First-principles data

Crystal & Space group & Functional & Result \\
\hline
MnPd2Ag & I4/mmm & r2SCAN meta-GGA & Pd NQCC (absolute value) 78.9 MHz; highest nuclear quadrupole resonance frequency of palladium 23.7 MHz; electric field gradient (EFG) Vzz at silver nuclei -3.86 ×10²¹ V/m²; electric field gradient asymmetry η at the silver nucleus 0.00 \\
Sc3ZnN & Imma, orthorhombic & r2SCAN meta-GGA & N NQCC (absolute value) 0.083 MHz; highest nuclear quadrupole resonance frequency of nitrogen 0.070 MHz \\